At the HSE06 level, an Y dopant on a Zr site in ordered Hf0.5Zr0.5O2 (space group P2_1, No. 4) shows a (+/-) transition level above the valence band of 0.78 eV and a (+/-) transition level below the conduction band of 4.96 eV. According to r2SCAN, the (11-20) surface of Pr3WO6(BO3) (space group P63) (ending in Pr over Pr and 2 O) has an outward displacement of the outermost Pr atoms relative to the slab centre of -0.34 Å. According to HSE06, the (010) facet of sodium tetraiodoindate (NaInI4) (space group P2_1/c, No. 14) (2 I (out of 3 I) termination above I, In, I (out of 3 I) and 2 Na, from the bulk band edges) has an IP of 7.1 eV. According to r2SCAN, SnPtS(120) surface (space group Pca2_1, No. 29) (Pt termination above Sn2S2) has a surface energy σ of 1.3 J/m^2. At the r2SCAN level, the (100) surface of LuRu3O9 (space group P21/m) (ending in 2 O (out of 3 O) over 2 Ru, O, O (out of 3 O) and 2 O) shows a local magnetic moment of the topmost Ru atoms of 0.00 μ_B. According to HSE06, a C dopant on a Si site neighboring a Mg dopant on a Si site in alpha-quartz silicon(IV) oxide (space group P3_221, No. 154) (remark: C_Si–Mg_Si(+2) can rearrange into a lower defect; the host may rearrange around C_Si–Mg_Si(+2); C_Si–Mg_Si can rearrange into a lower defect; the host may rearrange around Mg_Si(+1); a lower state of Mg_Si(+1) may be missing) has an Eb (positive means attraction) for C_Si^+ + Mg_Si^+ ⇌ (C_Si–Mg_Si)^2+ of 1.28 eV. According to HSE06, a P dopant on a N site neighboring a P dopant on a N site in gallium mononitride (GaN) (remark: shallow levels aren't counted) has a highest thermodynamically stable charge state of 2 e and a most negative stable charge state of 0 e. At the r2SCAN level, the (001) facet of manganese tetraboride (MnB4) (space group Immm, No. 71) (2 B termination above Mn) shows a surface energy σ of 4.2 J/m^2. At the HSE06 level, a Pd antisite on the Ge site in PdGeSeS2 (space group C2/m, No. 12) shows a (0/-) acceptor level above the valence band of 0.86 eV, a (0/-) acceptor level below the conduction band of 1.18 eV, a (-/2-) double acceptor level above the valence band of 1.79 eV and a (-/2-) double acceptor level below the conduction band of 0.25 eV. According to r2SCAN+rVV10, ZnHg2Se3(001) surface (space group Cc, No. 9) (2 Se termination above Hg2Zn) has a WF of 4.4 eV. At the HSE06 level, C on O's site next to Si on Hf's site in monoclinic HfO2 (space group P21/c) (remark: C_O–Si_Hf(+6) has rearranged away from the named sites; C_O–Si_Hf(+6) may not be converged; the host may rearrange around C_O(+6); C_O(+6) may not be converged) shows an Eb (positive means attraction) for Fermi level at the host's own trapped hole's level of 2.03 eV. At the r2SCAN level, a randomly mixed alloy of Ti0.25V0.75Al3 (space group I4/mmm, No. 139) shows a mixing enthalpy ΔH_mix of 6.5 meV/atom, a solid-solution interaction parameter W of 0.138 eV per shared site, a ρ of 3.69 g/cm3 and a departure of the cell volume from Vegard's law (positive if larger) of 0.0 %. At the HSE06 level, Ho3PrS6(100) surface (space group P2_1/m, No. 11) (S termination above Ho and S, from the bulk band edges) (remark: 4f levels left out) shows a conduction band minimum below the vacuum level of 4.0 eV. According to r2SCAN+rVV10, a neutral Se monovacancy in ordered MgTe0.2Se0.8 (space group I-4m2, No. 119) (Wyck. 4f, frac. coords [0, 0.5, 0.64], Se-rich regime) has a defect formation energy of 4.5 eV. According to HSE06, Mg vacancy in MgTe2O5 (space group Pbcn) has a (0/-) acceptor level above the valence band of 0.05 eV, a (0/-) acceptor level below the conduction band of 3.32 eV, a (-/2-) double acceptor level above the valence band of 0.19 eV and a (-/2-) double acceptor level below the conduction band of 3.18 eV. At the RPA+ on HSE06's orbitals level, Na migration by the interstitial mechanism in La2O3 (hexagonal, charge +1) (remark: this method missed its lab check) shows a migration barrier in the (0 0 1) plane of 1.73 eV. According to r2SCAN with HSE06 band edges, a Li monovacancy in lithium ditungstate (Li2W2O7) (space group P-1, No. 2) (on the 2i (0.31, 0.24, 0.4) site) has a (0/-) acceptor level above the valence band of 1.38 eV and a (0/-) acceptor level below the conduction band of 3.73 eV. At the r2SCAN level, a dilute Zr solute in B2 FeRh (space group Pm-3m) (remark: it replaces Fe; with a chemical potential of -0.46 eV for the replaced atom) shows a solution energy referenced to the solute's elemental chemical potential of -1.14 eV. At the r2SCAN with HSE06 band edges level, a Se monovacancy in BeAg2SiSe4 (space group I-4, No. 82) shows a full width at half maximum of the emission band at 300 K for electron capture at charge +2 of 0.39 eV. At the r2SCAN level, Al9Rh3La2(100) surface (space group Cmcm, No. 63) (LaRhAl2 termination above Al) shows a WF of 3.6 eV. According to r2SCAN+rVV10, Sn2TeI2 (space group R-3m, No. 166) has a monolayer thickness between outermost atomic centers of 7.41 Å, a relaxation strain of the exfoliated layer of 0.0 %, a layer-to-layer distance in the crystal of 10.69 Å and a shortest distance between atoms in adjacent layers of 4.18 Å. At the DD-RSH-CAM level, Ag vacancy in Ag2BeSnS4 (space group I-4) (site 2a at 0 0 0) (remark: further charges may be stable) shows a (+/-) transition level above the valence band of 0.18 eV and a (+/-) transition level below the conduction band of 2.34 eV. According to r2SCAN, N interstitial migration in rhombohedral yttrium oxide fluoride (q = -3) (remark: In r2SCAN a form with the displaced host atom further from the guest, or the host further rearranged, lies up to 0.5 eV below the lowest compact form; In r2SCAN the search met a form with two or more host atoms on other elements' sites, 1.3 eV under the path's top; this method missed its lab check) has a migration barrier in the (0 0 1) plane of 2.26 eV. According to r2SCAN, WTa(110) surface (space group Cmmm, No. 65) (a half-occupied layer of W termination above Ta) has a surface energy σ of 3.4 J/m^2.